{"formula": "clean Si0.5Ge0.5(100)-p(2×2) with buckled dimers", "case": "reaction SiHCl3 → SiHCl2* + Cl*, 1.22 nm² surface unit cell, gas-phase pressure of 10 Pa", "xc": "transition-state theory on rev-vdW-DF2//r2SCAN+rVV10", "remark": "this method missed its lab check on sticking probabilities; a lower path may exist; one random arrangement of the alloy", "log₁₀ of the net reaction rate per surface site (s⁻¹) at 150 °C, side reactions ignored": -0.4, "log₁₀ of the net reaction rate per surface site (s⁻¹) at 250 °C, side reactions ignored": -0.3, "log₁₀ of the net reaction rate per surface site (s⁻¹) at 350 °C, side reactions ignored": -0.3, "log₁₀ of the net reaction rate per surface site (s⁻¹) at 450 °C, side reactions ignored": -0.5}
{"formula": "bare TiN(100) slab", "case": "reaction [C4H12NSi]* + Mo(NMe2)4 → NMe2* + [C4H12NSi]Mo(NMe2)3* (Mo(NMe2)4 = tetrakis(dimethylamido)molybdenum) at a full inhibitor layer of bis(dimethylamino)dimethylsilane (bound by SiMe2(NMe2)2 → SiC4H12N* + C2H6N*; 1.1 per nm²), 1.78 nm² surface unit cell, gas-phase pressure of 10 Pa", "xc": "transition-state theory on optB88-vdW//r2SCAN+rVV10", "remark": "not checked against measurements; a higher saddle may lie on the way; from a constrained structure, not a true saddle; its electronic state is in doubt; with estimated vibrations", "log10 of the first-order rate constant for reaction of the adsorbed species, in s⁻¹, at 250 °C": -32.4}
{"formula": "the gas-phase dissociation Mo(CO)(N2) → Mo(N2) + CO", "xc": "ωB97M-V//ωB97X-D3(BJ)", "remark": "not checked against measurements; a ground state's spin is unsure; a ligand is only loosely held, with no true bond", "dissociation energy at 0 K [eV]": 0.96}
{"formula": "wurtzite GaN with Be on 6.25% of the cation sites and compensating vacancies on 2.08% of the N sites", "case": "fully relaxed, one Ga45Be3N47 SQS, uniform switching through the layered hexagonal (P6_3/mmc) structure", "xc": "DFT-LDA", "remark": "not checked against measurements", "switching barrier Eb [meV per formula unit]": 442.5, "energy difference between the reversed and initial states at fixed dopant positions [meV per formula unit]": 18.3, "Ps = ΔP/2 along the c axis [μC cm⁻²]": 135.6}
{"formula": "fluorinated silicate glass (SiOF) containing 7 at.% F (Si36F8O68 cell)", "case": "one triplet O2 molecule, one cell, at the bottleneck, ring composition Si11O11, d(center–nearest atom, pristine glass) = 2.22 Å, contact d_min(O···O) = 2.60 Å", "xc": "r2SCAN+rVV10", "remark": "not checked against measurements; the glass is a bond-switching model; the search can miss sites where the gas takes an electron or reacts", "activation energy of permeability (peak of the lowest-barrier path across the glass, gas-phase reference) [eV]": 0.28, "migration energy Em (deepest site to the peak of the lowest-barrier path across the glass) [eV]": 0.59, "ΔZPE (permeation barrier) [eV]": 0.04}
{"formula": "quartz (silica)", "sg": "P3221", "case": "nearest-neighbor P_{Si}–H_{i} pair, defect charge of 0", "xc": "DFT (r2SCAN)", "remark": "such values missed their lab check", "initial-state ΔBE(O 1s) vs. defect-free crystal (single atom at r = 4.2 Å from defect center) [eV]": -0.17, "initial-state ΔBE(O 1s) vs. defect-free crystal (single atom at r = 4.9 Å from defect center) [eV]": -0.17}
{"formula": "adlayer of N(CH3)2 on the Al termination of Al3Ti(110)", "case": "surface cell area 1.4 nm²", "xc": "optB88-vdW//rev-vdW-DF2", "remark": "not checked against measurements", "adlayer energy of formation normalized per adsorbate, 0.7 adsorbates per nm², reference gases CH4, NH3 and H2 [eV]": 0.66, "adlayer energy of formation normalized per adsorbate, 1.4 adsorbates per nm², reference gases CH4, NH3 and H2 [eV]": 0.66, "adlayer energy of formation normalized per adsorbate, 2.1 adsorbates per nm², reference gases CH4, NH3 and H2 [eV]": 0.68, "adlayer energy of formation normalized per adsorbate, 2.9 adsorbates per nm², reference gases CH4, NH3 and H2 [eV]": 0.73, "adlayer energy of formation normalized per adsorbate, 3.6 adsorbates per nm², reference gases CH4, NH3 and H2 [eV]": 0.78, "adlayer energy of formation normalized per adsorbate, 4.3 adsorbates per nm², reference gases CH4, NH3 and H2 [eV]": 0.85}
{"formula": "nickel monosilicide (NiSi)", "sg": "Pnma", "case": "Si excess of 0.2 at.%", "xc": "RPBE + transition-state theory with r2SCAN vibrations", "remark": "the same calculation in r2SCAN missed its lab check on diffusion in compounds; a lower path may exist", "diffusion activation energy Q of Si along [010] for net transport, not tracer diffusion, at 300 °C [eV]": 1.73, "lg D of Si parallel to b at 100 °C, mass-transport diffusivity rather than tracer diffusivity, D in cm² s⁻¹": -29.0, "lg D of Si parallel to b at 300 °C, mass-transport diffusivity rather than tracer diffusivity, D in cm² s⁻¹": -20.7, "lg D of Si parallel to b at 400 °C, mass-transport diffusivity rather than tracer diffusivity, D in cm² s⁻¹": -18.5}
{"formula": "gaseous WF4Cl", "case": "name: chlorotetrafluorotungsten", "xc": "binary-encounter-Bethe (BEB) theory on Hartree-Fock orbitals with an ωB97M-V threshold", "remark": "not checked against measurements; Hartree-Fock's electronic state may differ from DFT's", "kiz (Maxwellian, Te = 2 eV) [m³/s]": 7.7e-17, "kiz (Maxwellian, Te = 3 eV) [m³/s]": 7.2e-16, "kiz (Maxwellian, Te = 5 eV) [m³/s]": 6.2e-15, "kiz (Maxwellian, Te = 10 eV) [m³/s]": 4.4e-14}
{"formula": "Mg and V co-doped wurtzite AlN (16.7% and 8.33% of cation sites, respectively)", "case": "stress-free, Al36Mg8V4N48 SQS supercell, one configuration", "xc": "DFT (r2SCAN)", "piezoelectrically stiffened longitudinal sound velocity along the c axis [km s⁻¹]": 9.96}
{"formula": "zinc-blende boron nitride", "case": "O_{N}, net spin moment: 1 μB for charge 0, 0 μB for charge -1", "xc": "DD-r2SCAN", "remark": "one charge is never the lowest (negative U); such barriers missed their lab check, and real ones can be far lower", "Eb,n (classical, CC diagram, q = 0 before capture) [eV]": 0.15, "Eb (Marcus), electron capture, q = 0 [eV]": 0.10}
{"formula": "atomic Cl adsorbed on a free monolayer of MoS2", "case": "coverage 0.72 per nm²", "xc": "r2SCAN+rVV10", "shortest bond from adsorbate Cl to surface S [Å]": 2.41}
{"formula": "gas-phase reaction Ge(OiPr)4 + H2S → Ge(OiPr)3(SH) + iPrOH", "xc": "ωB97M-V//PBE0-D3(BJ)", "remark": "not checked against measurements; the barrier from the reactants' complex may be much higher", "Δ‡H (one step, 298 K, from separated reactants) [kJ/mol]": 70.8, "single-step activation free energy from separated reactants at 298 K and 1 bar [kJ/mol]": 119, "single-step activation free energy from separated reactants at 500 K and 1 bar [kJ/mol]": 152, "single-step activation free energy from separated reactants at 700 K and 1 bar [kJ/mol]": 184}
{"formula": "pair of neutral Be and Y atoms in vacuum", "case": "lowest-energy state found, with respect to the isolated atoms", "xc": "scalar-relativistic r2SCAN", "remark": "not checked against measurements", "interaction energy ΔE_int at 1.4 Å [eV]": 7.820, "interaction energy ΔE_int at 1.5 Å [eV]": 5.560, "interaction energy ΔE_int at 1.6 Å [eV]": 3.973, "interaction energy ΔE_int at 1.8 Å [eV]": 1.948, "interaction energy ΔE_int at 2 Å [eV]": 0.430, "interaction energy ΔE_int at 2.2 Å [eV]": -0.443}
{"formula": "monoclinic HfO2", "sg": "P21/c", "case": "Ca on Hf's site, charge -2, no free-carrier scattering, 1e20 defects/cm³, averaged over directions", "xc": "HSE06 (partly with r2SCAN force constants) + T-matrix and Boltzmann transport", "remark": "the same calculation in r2SCAN missed its lab check on dopants that give free carriers; the defect's scattering is probably a little low; the host's anharmonic force constants fit less well than usual", "lattice thermal conductivity suppression (1 − κL/κL,0) at 300 K [%]": 11, "defect-induced thermal resistivity at 300 K [m K/kW]": 9.9}
{"formula": "a-In–Ga–Zn–O with cation ratio In:Ga:Zn = 4:1:1", "case": "O atom (of a hydroxyl; neighbours In at 2.19 Å (which has 6 O), In at 2.20 Å (6 O); H at 0.983 Å; 0.98 Å from the defect) at interstitial H (charge +1; as a hydroxyl; nearest metals In at 2.4 Å, In at 2.8 Å, In at 2.8 Å, In at 2.9 Å and Ga at 3.0 Å)", "xc": "LAK ΔSCF on r2SCAN geometries", "remark": "a learned potential made the glass; without the cell's charged background, about 0.2 eV higher per unit of positive charge", "ΔBE(O 1s) relative to the O mean in the defect-free film [eV]": 1.08}